Calculated properties

the gas-phase ligand exchange Al(CH3CH(CH3)O)(CH3)2 + SiH3N(CH3)2 → Al(N(CH3)2)(CH3)2 + SiH3OCH(CH3)2; collision-limit rate theory on PBE0-D3(BJ)//ωB97X-D3(BJ) (remark: not checked against measurements; no saddle was found, and the real rate may be far lower); log10 of an upper bound on the rate constant in cm³ molecule⁻¹ s⁻¹ (100 °C, high-pressure limit) -11.2; log10 of an upper bound on the rate constant in cm³ molecule⁻¹ s⁻¹ (200 °C, high-pressure limit) -10.9; log10 of an upper bound on the rate constant in cm³ molecule⁻¹ s⁻¹ (300 °C, high-pressure limit) -10.7; log10 of an upper bound on the rate constant in cm³ molecule⁻¹ s⁻¹ (400 °C, high-pressure limit) -10.6
gas-phase ligand exchange SiH2Cl2 + Al(N(CH3)2)3 → SiH2ClN(CH3)2 + Al(N(CH3)2)2Cl; collision theory for hard spheres 5 Å across (remark: not checked against measurements; no saddle was found, and the real rate may be far lower); log10 of an upper bound on the rate constant in cm³ molecule⁻¹ s⁻¹ (100 °C, high-pressure limit) -9.6; log10 of an upper bound on the rate constant in cm³ molecule⁻¹ s⁻¹ (200 °C, high-pressure limit) -9.5; log10 of an upper bound on the rate constant in cm³ molecule⁻¹ s⁻¹ (300 °C, high-pressure limit) -9.5; log10 of an upper bound on the rate constant in cm³ molecule⁻¹ s⁻¹ (400 °C, high-pressure limit) -9.4
vapor-phase ligand metathesis of Ta(CH3)3Cl2 with BH3 giving TaH(CH3)3Cl and BH2Cl; collision-limit rate theory on CCSD(T)//ωB97X-D3(BJ) (remark: not checked against measurements; no saddle was found, and the real rate may be far lower); log10 of an upper bound on the rate constant in cm³ molecule⁻¹ s⁻¹ (100 °C, high-pressure limit) -20.3; log10 of an upper bound on the rate constant in cm³ molecule⁻¹ s⁻¹ (200 °C, high-pressure limit) -17.6; log10 of an upper bound on the rate constant in cm³ molecule⁻¹ s⁻¹ (300 °C, high-pressure limit) -15.8; log10 of an upper bound on the rate constant in cm³ molecule⁻¹ s⁻¹ (400 °C, high-pressure limit) -14.6
gas-phase reaction between RuF5 and SiH3 yielding RuF4 and SiH3F by abstraction; collision theory for hard spheres 5 Å across (remark: not checked against measurements; no saddle was found, and the real rate may be far lower); log10 of an upper bound on the rate constant in cm³ molecule⁻¹ s⁻¹ (100 °C, high-pressure limit) -9.4; log10 of an upper bound on the rate constant in cm³ molecule⁻¹ s⁻¹ (200 °C, high-pressure limit) -9.3; log10 of an upper bound on the rate constant in cm³ molecule⁻¹ s⁻¹ (300 °C, high-pressure limit) -9.3; log10 of an upper bound on the rate constant in cm³ molecule⁻¹ s⁻¹ (400 °C, high-pressure limit) -9.2